Computed values

We ran r2SCAN+U on CrWO3 (space group R-3) and found that its volumetric mass density is 9.26 g/cm³. We ran r2SCAN+U on Fe₃AlO₆ (space group R32, rhombohedral) and found that its volumetric mass density is 4.95 g/cm³ and its E_hull (compound itself excluded from the hull) is 26 meV per atom. We ran LDA on SrZn(CO₃)₂ (space group P4̄n2, tetragonal) and found that its volumetric mass density is 3.58 g/cm³. When MnFe2Se3 (space group I-4m2) is calculated with r²SCAN, the volumetric mass density is 4.78 g/cm³, the E_hull (compound itself excluded from the hull) is 95 meV per atom and the atomization energy per atom is 3.85 eV per atom. When CrVO₃ (space group P2₁/m, monoclinic) is calculated with r2SCAN+U, the volumetric mass density is 5.05 g/cm³ and the E_hull (compound itself excluded from the hull) is 172 meV per atom. We ran r2SCAN+U on Mn₄PCl₅ (space group I4₁/amd, tetragonal) and found that its volumetric mass density is 3.32 g/cm³ and its E_hull (compound itself excluded from the hull) is -25 meV per atom. When manganese(II) oxide (space group Pm3̄n, cubic) is calculated with r2SCAN+U, the volumetric mass density is 3.61 g/cm³ and the E_hull (compound itself excluded from the hull) is 101 meV per atom. In experiments on MnO (Fm-3m), the density is 5.37 g/cm³ (296 K). When MnFe4Co5 (space group C2/m) is calculated with r²SCAN, the volumetric mass density is 8.27 g/cm³, the E_hull (compound itself excluded from the hull) is -1 meV per atom, the atomization energy per atom is 4.79 eV per atom and the DOS at EF is 0.17 per eV per atom.